Simulation summary

## the gas-phase dissociative electron attachment e⁻ + ReH2 → ReH⁻ + H
B2GP-PLYP-D3(BJ)//ωB97X-D3(BJ) results
remark: not checked against measurements; a ground state's spin is unsure
thermochemical reaction threshold ΔE(0 K): 1.77 eV